Simulation summary

Crystal & Theory & Interfacial energy γ [J m⁻²] \\
\hline
La5Si3/CdSe(000-1) interface & r²SCAN & -2.11 \\
Ir on InGaP2(001) & r²SCAN & 0.46 \\
ZrNi3/ZnO(10-10) interface & r²SCAN & -0.06 \\
HfRh/ZnTe(001) interface & r²SCAN & 0.61 \\
Rh on CdS(10-10) & r²SCAN & 1.03 \\
Al/Si(111) interface & r²SCAN & 0.90 \\
MgGa2/Si(001) interface & r²SCAN & 0.83 \\
Ti3Ir/InAlAs2(001) interface & r²SCAN & -0.25 \\
YRh/diamond(111) interface & r²SCAN & 2.81 \\
YIn3 on CdZnTe2(001) & r²SCAN & -0.60 \\
TiCu2Al/ZnSe(001) interface & r²SCAN & 0.85 \\
Mo3Ge/c-BN(110) interface & r²SCAN & 4.03 \\